DFT results

1. monoclinic Ga2O3, vacant gallium site, charge -2, spin 1/2, on the Ga site with 4 O at a mean 1.84 Å, about Cs symmetry, nucleus: Ga with 6 O at 1.92 to 2.05 Å, part of the defect, 3.64 Å from the atom with the most spin: HSE06 (remark: the state is in doubt; the isotropic part lacks core polarization) isotropic ⁶⁹Ga hyperfine coupling a -1.34 MHz, axial ⁶⁹Ga hyperfine coupling b (A∥ = a + 2b) 0.40 MHz
2. Pbca HfO2 doped with 6.25% Y on the cation sublattice, with 1.56% charge-compensating plus 1.56% uncompensated vacancies on the O sublattice, stress-free, one quasi-random Hf30Y2O62 cell: PBEsol (remark: not checked against measurements) shortest edge of the pseudocubic cell 5.020 Å, middle edge of the pseudocubic cell 5.057 Å, longest edge of the pseudocubic cell 5.231 Å
3. Zn and Hf co-doped wurtzite GaN (16.7% and 16.7% of cation sites, respectively), (0001) film at -2% biaxial strain, one quasi-random Ga32Zn8Hf8N48 cell, single domain: r²SCAN+rVV10 (remark: not checked against measurements) piezoelectric constant e33 0.97 C/m², piezoelectric constant e31 -0.64 C/m², piezoelectric constant e15 -0.40 C/m², piezoelectric constant e31,f of a clamped film -1.01 C/m²
4. indium zinc oxide (amorphous, 1 In per 5 Zn), O atom (neighbours Zn at 2.02 Å (which has 4 O), Zn at 2.11 Å (3 O), In at 2.21 Å (5 O), In at 2.29 Å (5 O); 2.33 Å from the defect) at an O vacancy (charge +1; the missing O was bonded to 1 In and 3 Zn; nearest metals Zn at 1.7 Å, Zn at 2.3 Å, Zn at 2.4 Å, In at 2.6 Å and Zn at 3.3 Å): r2SCAN (remark: a learned potential made the glass; this form is never the stable one in HSE06) net s spin on the atom (in its PAW sphere) 0.009 electrons, net p spin on the atom (in its PAW sphere) 0.086 electrons
5. monoclinic HfO2(010) between W(110) electrodes with 5.6 more O per nm², O atom (bonded to 1 Al at 2.00 Å, 2 W at 2.12 to 2.33 Å and 1 Hf at 2.28 Å; bonded to the added Al; 1.8 Å into the monoclinic HfO2(010) from the electrode's outer plane) at Al on Hf's site (3.0 Å into the monoclinic HfO2(010) from the electrode's outer plane) in a stack: r²SCAN ΔSCF (remark: atoms' shifts narrowly missed their lab check; one small model of the interface; the shift's zero is unsure by a few tenths of an eV) core-level O 1s binding-energy shift (relative to the mean line 3 to 5.5 Å from the metal in the monoclinic HfO2(010) without the defect) -0.53 eV
6. conversion of [Ge(OH)4] to [Ge(C2O4)(OH)2(H2O)2] by uptake of one C2H2O4 molecule in water, ligand, in any protonation state: oxalate: PBE0-D3(BJ)/SMD//B3LYP-D4 with 12 explicit outer waters (remark: not checked against measurements, and ωB97M-V/SMD's mean absolute error on binding constants is 1.8 log units) log10 of the equilibrium constant at 25 °C 2.6
7. 2H-AlN, vacant aluminum site neighboring scandium on the aluminum site, in the lowest form on its migration path: PBEsol (remark: a rival form or path lies close; not checked against measurements) relaxation volume (charge -3, Fermi level at the valence band top) 10.9 Å³, relaxation volume (charge -3, Fermi level at the conduction band bottom) -8.9 Å³
8. RuHfGe (No. 189), r2SCAN structure: HSE06 + Boltzmann transport with a constant mean free path (remark: the same calculation in r2SCAN missed its lab check; so anisotropic that a polycrystal's value can lie far from the mean) apparent carrier density from the size of the mean Hall coefficient at 295 K 0.747 ×10²² cm⁻³
9. cyclo[CH(SiH2)CHCHCHCH] adsorbed on Mo/Si-terminated tetragonal MoSi2(110): optB88-vdW//rev-vdW-DF2 (remark: the same calculation in rev-vdW-DF2 missed its lab check) formation energy (against SiH4(g), CH4(g) and H2(g)) 3.88 eV
10. TiH(NH2)Cl* dissociation to TiH(NH2)* + Cl* on the TiN(100) surface exposing both N and Ti: harmonic transition-state theory on RPBE//rev-vdW-DF2 log10 of the forward rate constant in s⁻¹ (200 °C) -0.8, log10 of the forward rate constant in s⁻¹ (300 °C) 1.6, log10 of the forward rate constant in s⁻¹ (400 °C) 3.2, log10 of the backward rate constant in s⁻¹ (300 °C, per site at unit coverages) 9.9
11. gas-phase dissociative ionization e⁻ + ScMe3 → ScMe2 + CH3⁺ + 2 e⁻: ωB97M-V//ωB97X-D3(BJ) (remark: not checked against measurements) thermochemical threshold energy at 0 K 12.66 eV
12. low-density amorphous structure of InGaZnO4 at 5.24 grams per cubic centimetre, O atom (bonded to 4 In; 3.27 Å from the defect) at an O vacancy holding two H (charge +2; as one H on metal and a hydroxyl; the missing O was bonded to 2 In and 2 Zn; nearest metals In at 2.0 Å, In at 2.2 Å, Zn at 2.2 Å, Zn at 2.3 Å and Ga at 3.4 Å): HSE06 on r²SCAN geometries (remark: such values missed their lab check; a learned potential made the glass; the sign means little, as η is near 1) quadrupole coupling C_Q of ¹⁷O 2.48 MHz
13. near-interface Si dangling bond (back bonds: 2 Si, 1 O) in HfSiO4 on Si(001), 0.6 Å into the Si from interface 2, the lower (001) face of Si against HfSiO4, total charge 0, reaction: Si-H → bare Si + H in a nearby bond: HSE06 (remark: one path at one site in one model; the products have a lower arrangement; this method missed its lab check) reverse barrier 0.52 eV, reaction energy (final less initial state) 2.23 eV
14. the gas-phase dissociative electron attachment e⁻ + TaFCl → TaCl⁻ + F: ωB97M-V//ωB97X-D3(BJ) (remark: not checked against measurements; includes a large, rough spin-orbit shift; a ground state's spin is unsure) thermochemical threshold energy at 0 K 5.32 eV
15. NiSi (No. 62), unsupported (010) film with a thickness of 1.84 nm, made, 11 atomic layers, with 3.5 O atoms/nm² adsorbed in an ordered layer on the top face, 300 K, current along [100]: PBEsol on rescaled r²SCAN geometries (remark: not checked against measurements) ballistic conductance per width 11.4 G₀/nm, ballistic conductance per cross-sectional area 0.484 ×10¹⁵ S/m², ratio to the bulk's ballistic conductance per area 0.739, ratio to the bulk's conductivity (at the same constant relaxation time) 0.539, ratio to the clean film's ballistic conductance (along the same crystal direction) 0.787
16. hcp Os(0001)/fcc Ir(111) interface, listed from the bottom up, strained by up to 0.4%, close-packed rows parallel: r2SCAN (remark: an idealized interface) interlayer spacing (between the lower Os and the upper Ir) 2.18 Å, shortest Os-Ir distance (between the lower Os and the upper Ir) 2.69 Å